Simulation summary

1. monolayer PbI2 on W(110): r²SCAN+rVV10 (remark: the sheet didn't stay whole) unrelaxed W_sep 2.36 J m⁻², out-of-plane spacing between the 2D layer and the electrode 2.40 Å, contact work function 4.91 eV, change in vacuum level upon adsorption of the 2D material -0.268 eV
2. monolayer SnS2 on Y(10-10): r²SCAN+rVV10 (remark: the sheet didn't stay whole) unrelaxed W_sep 11.9 J m⁻², out-of-plane spacing between the 2D layer and the electrode -0.967 Å, contact work function 3.43 eV, change in vacuum level upon adsorption of the 2D material 1.57 eV
3. 1L-PdSe2 on a VSe2 electrode: r²SCAN+rVV10 unrelaxed W_sep 0.313 J m⁻², out-of-plane spacing between the 2D layer and the electrode 3.09 Å, contact work function 5.22 eV, change in vacuum level upon adsorption of the 2D material -0.00504 eV
4. 1L-MoSe2 on a Cr(100) electrode: r²SCAN+rVV10 unrelaxed W_sep 1.91 J m⁻², out-of-plane spacing between the 2D layer and the electrode 2.35 Å, contact work function 4.16 eV, change in vacuum level upon adsorption of the 2D material 0.265 eV
5. 1L-MoSSe (Se side down) on a Cu(110) electrode: r²SCAN+rVV10 unrelaxed W_sep 0.989 J m⁻², out-of-plane spacing between the 2D layer and the electrode 2.31 Å, contact work function 4.46 eV, change in vacuum level upon adsorption of the 2D material 0.599 eV
6. 1L-MoSe2 on an Au(100) electrode: r²SCAN+rVV10 unrelaxed W_sep 0.788 J m⁻², out-of-plane spacing between the 2D layer and the electrode 2.73 Å, contact work function 5.21 eV, change in vacuum level upon adsorption of the 2D material -0.644 eV
7. 1L-WSSe (S side down) on a Mg(0001) electrode: r²SCAN+rVV10 unrelaxed W_sep 0.535 J m⁻², out-of-plane spacing between the 2D layer and the electrode 2.69 Å, contact work function 3.89 eV, change in vacuum level upon adsorption of the 2D material -0.145 eV
8. 1L-WSi2N4 on a NiSi2(111) electrode: r²SCAN+rVV10 unrelaxed W_sep 0.318 J m⁻², out-of-plane spacing between the 2D layer and the electrode 3.35 Å, contact work function 4.67 eV, change in vacuum level upon adsorption of the 2D material -0.314 eV
9. monolayer ZrSe2 on CoSi2(111): r²SCAN+rVV10 unrelaxed W_sep 0.710 J m⁻², out-of-plane spacing between the 2D layer and the electrode 2.54 Å, contact work function 5.20 eV, change in vacuum level upon adsorption of the 2D material -0.181 eV
10. 1L-HfS2 on a Pt(111) electrode: r²SCAN+rVV10 (remark: the sheet didn't stay whole) unrelaxed W_sep 1.62 J m⁻², out-of-plane spacing between the 2D layer and the electrode 2.26 Å, contact work function 5.85 eV, change in vacuum level upon adsorption of the 2D material -0.385 eV
11. 1L-ZrS2 on an Ir(111) electrode: r²SCAN+rVV10 (remark: the sheet didn't stay whole) unrelaxed W_sep 2.03 J m⁻², out-of-plane spacing between the 2D layer and the electrode 2.22 Å, contact work function 5.63 eV, change in vacuum level upon adsorption of the 2D material -0.454 eV
12. monolayer PdSe2 on VTe2: r²SCAN+rVV10 unrelaxed W_sep 0.282 J m⁻², out-of-plane spacing between the 2D layer and the electrode 3.35 Å, contact work function 4.83 eV, change in vacuum level upon adsorption of the 2D material 0.0695 eV
13. 1L-Sb2Te3 on a Ta(110) electrode: r²SCAN+rVV10 (remark: the sheet didn't stay whole) unrelaxed W_sep 3.82 J m⁻², out-of-plane spacing between the 2D layer and the electrode 2.20 Å, contact work function 4.90 eV, change in vacuum level upon adsorption of the 2D material -0.460 eV
14. 1L-GaSe on a Cu(100) electrode: r²SCAN+rVV10 unrelaxed W_sep 0.693 J m⁻², out-of-plane spacing between the 2D layer and the electrode 2.42 Å, contact work function 4.63 eV, change in vacuum level upon adsorption of the 2D material -0.573 eV
15. 1L-SnS on an In(101) electrode: r²SCAN+rVV10 unrelaxed W_sep 0.500 J m⁻², out-of-plane spacing between the 2D layer and the electrode 3.15 Å, contact work function 3.93 eV, change in vacuum level upon adsorption of the 2D material -0.0863 eV
16. 1L-MoS2 on a TiSe2 electrode: r²SCAN+rVV10 unrelaxed W_sep 0.280 J m⁻², out-of-plane spacing between the 2D layer and the electrode 3.38 Å, contact work function 5.52 eV, change in vacuum level upon adsorption of the 2D material -0.0695 eV
17. monolayer HfSe2 on Ag(111): r²SCAN+rVV10 unrelaxed W_sep 0.727 J m⁻², out-of-plane spacing between the 2D layer and the electrode 2.67 Å, contact work function 4.53 eV, change in vacuum level upon adsorption of the 2D material 0.281 eV
18. 1L-GeSe on a TiN(100) electrode: r²SCAN+rVV10 unrelaxed W_sep 0.943 J m⁻², out-of-plane spacing between the 2D layer and the electrode 2.85 Å, contact work function 2.82 eV, change in vacuum level upon adsorption of the 2D material 0.795 eV
19. 1L-SnSe2 on a HfN(100) electrode: r²SCAN+rVV10 (remark: the sheet didn't stay whole) unrelaxed W_sep 2.94 J m⁻², out-of-plane spacing between the 2D layer and the electrode 2.57 Å, contact work function 2.28 eV, change in vacuum level upon adsorption of the 2D material 2.77 eV
20. 1L-ZrSe2 on an As(01-12) electrode: r²SCAN+rVV10 unrelaxed W_sep 0.329 J m⁻², out-of-plane spacing between the 2D layer and the electrode 3.29 Å, contact work function 4.60 eV, change in vacuum level upon adsorption of the 2D material 0.572 eV
21. 1L-WSi2N4 on a Co(10-10) electrode: r²SCAN+rVV10 unrelaxed W_sep 0.567 J m⁻², out-of-plane spacing between the 2D layer and the electrode 2.55 Å, contact work function 4.88 eV, change in vacuum level upon adsorption of the 2D material -1.47 eV
22. 1L-BiOCl on a HfSiS electrode: r²SCAN+rVV10 unrelaxed W_sep 0.232 J m⁻², out-of-plane spacing between the 2D layer and the electrode 3.23 Å, contact work function 4.74 eV, change in vacuum level upon adsorption of the 2D material -0.00828 eV
23. 1L-TiS3 on a Rh(111) electrode: r²SCAN+rVV10 (remark: the sheet didn't stay whole) unrelaxed W_sep 2.85 J m⁻², out-of-plane spacing between the 2D layer and the electrode 2.16 Å, contact work function 5.26 eV, change in vacuum level upon adsorption of the 2D material -0.289 eV
24. 1L-ZrSe3 on a Sc(10-10) electrode: r²SCAN+rVV10 (remark: the sheet didn't stay whole) unrelaxed W_sep 5.82 J m⁻², out-of-plane spacing between the 2D layer and the electrode 1.44 Å, contact work function 3.66 eV, change in vacuum level upon adsorption of the 2D material 1.66 eV
25. 1L-ZrS2 on a 1T-TaSe2 electrode: r²SCAN+rVV10 unrelaxed W_sep 0.251 J m⁻², out-of-plane spacing between the 2D layer and the electrode 3.34 Å, contact work function 4.82 eV
26. 1L-MoSSe (Se side down) on an Al(100) electrode: r²SCAN+rVV10 unrelaxed W_sep 0.407 J m⁻², out-of-plane spacing between the 2D layer and the electrode 3.15 Å, contact work function 4.42 eV, change in vacuum level upon adsorption of the 2D material 0.798 eV
27. monolayer GeSe on Ti(0001): r²SCAN+rVV10 (remark: the sheet didn't stay whole) unrelaxed W_sep 4.85 J m⁻², out-of-plane spacing between the 2D layer and the electrode 2.05 Å, contact work function 4.59 eV, change in vacuum level upon adsorption of the 2D material 0.155 eV
28. 1L-MoS2 on a Ru(0001) electrode: r²SCAN+rVV10 unrelaxed W_sep 1.75 J m⁻², out-of-plane spacing between the 2D layer and the electrode 2.26 Å, contact work function 5.07 eV, change in vacuum level upon adsorption of the 2D material -0.248 eV
29. 1L-WSi2N4 on an AuIn2(111) electrode: r²SCAN+rVV10 unrelaxed W_sep 0.293 J m⁻², out-of-plane spacing between the 2D layer and the electrode 3.33 Å, contact work function 4.12 eV, change in vacuum level upon adsorption of the 2D material -0.405 eV
30. 1L-InSe on a Mo(110) electrode: r²SCAN+rVV10 (remark: the sheet didn't stay whole) unrelaxed W_sep 4.39 J m⁻², contact work function 4.70 eV, change in vacuum level upon adsorption of the 2D material 0.583 eV
31. monolayer WSSe (Se side down) on PdTe2: r²SCAN+rVV10 unrelaxed W_sep 0.284 J m⁻², out-of-plane spacing between the 2D layer and the electrode 3.54 Å, contact work function 4.80 eV, change in vacuum level upon adsorption of the 2D material 0.578 eV
32. 1L-phosphorene on a Ti(11-20) electrode: r²SCAN+rVV10 (remark: the sheet didn't stay whole) unrelaxed W_sep 8.47 J m⁻², out-of-plane spacing between the 2D layer and the electrode 1.33 Å, contact work function 3.25 eV, change in vacuum level upon adsorption of the 2D material 1.85 eV